Computed values

r²SCAN run on Cu5SnP (P4/mmm) finished: P 3p orbital occupancy per atom = 4.3, phosphorus 3p band centre (filled states only, Fermi level at zero) = -4.90 eV
r²SCAN run on MgRhCuIn (Pmmm) finished: enthalpy of formation = -0.33 eV atom⁻¹
r²SCAN run on La6CuAg5 (Cmmm) finished: ρλ figure of merit along the worst transport axis = 15.9 ×10⁻¹⁶ Ω m²
r2SCAN+rVV10 run on Sb2Te3 (antimony tritelluride) (P-3m1) finished: electron DOS effective mass = 0.52 m₀, electron effective density of states (Nc) at room temperature = 9.3e+18 per cm³, energy separation between the two lowest conduction bands = 0.14 eV, hole mass = 0.21 m₀, hole density-of-states effective mass = 0.19 m₀, VB effective density of states at room temperature = 2.1e+18 per cm³ [experimental value: Sb2Te3 (R-3m): hole mass 0.34 m_e (lower valence band, pocket principal axis m2)]
r²SCAN run on TlCu2O4 (C2/c) finished: largest on-site spin moment (sphere-integrated) = 0.54 Bohr magnetons, average spin splitting in the highest 1 eV of occupied states = 0.087 eV, average spin splitting in the lowest 1 eV of unoccupied states = 0.066 eV, total energy of the lowest non-AM ordering minus that of the lowest AM ordering = 2.5 meV per magnetic atom
r²SCAN run on Sc5Ir6In (Immm) finished: mean atomic volume = 16.5 A^3/atom
r2SCAN shifted to the HSE06 gap with spin–orbit coupling run on Cs2NaYAt6 (Fm-3m) finished: E_onset (direct absorption, α = 10/μm) = 3.26 eV, α_dir(589 nm) = 0.00 per μm, ideal solar cell efficiency for a 0.5 μm thick absorber with direct absorption only = 4.0 %
r2SCAN+U run on Ba3Fe2TcO9 (P-3m1) finished: O 2p orbital occupancy per atom = 5.1, oxygen 2p band centre (filled states only, Fermi level at zero) = -3.36 eV
r2SCAN+rVV10 run on Rb3AlBi2 (Ibam) finished: hole effective mass along the c axis = 0.57 m₀, hole effective mass along [100] = 0.83 m₀, b-axis hole effective mass = 32 m₀
r2SCAN with spin–orbit coupling run on GeV2O4F2 (Pnma) finished: m_L(V) with spins along the c direction = -0.034 Bohr magnetons, V orbital magnetic moment (spin quantization axis along b) = -0.027 Bohr magnetons
r²SCAN run on TaNi7P2 (I4/mmm) finished: electronic DOS at the Fermi energy = 0.76 per eV per atom
r²SCAN run on NpO2(SO4) (P2_1/c) finished: electron DOS effective mass = 20 m₀, electron effective density of states (Nc) at room temperature = 2.3e+21 per cm³, gap to the next-higher conduction band in the same spin channel = 0.00 eV, energy separation to the opposite-spin conduction band minimum = 0.43 eV, hole density-of-states effective mass = 23 m₀, VB effective density of states at room temperature = 2.8e+21 per cm³
r²SCAN run on MgNi3Sn3 (R-3) finished: reflectance at 450 nm = 45 %, reflectance at 550 nm = 56 %, reflectance at 633 nm = 54 %, reflectance at 650 nm = 53 %
r²SCAN run on PdPtAl2 (Fm-3m) finished: mean atomic volume = 14.3 A^3/atom
r²SCAN run on CsKSiO3 (P-1) finished: nearest-neighbour Si–O distance = 1.59 Å, nearest-neighbour K–O distance = 2.72 Å, nearest-neighbour Cs–O distance = 2.97 Å
r²SCAN run on Ba2Au3In (Fmmm) finished: unscreened free-carrier plasma energy ħω_p = 3.45 eV, unscreened plasma energy (minimum over polarisation directions) = 2.73 eV, lowest plasmon frequency = 7.10 eV, localized surface plasmon resonance quality factor −ε_1/ε_2 at 633 nm = 0.55, solar absorptance α_s (opaque) = 42 %, VLT (10 nm film) = 42 %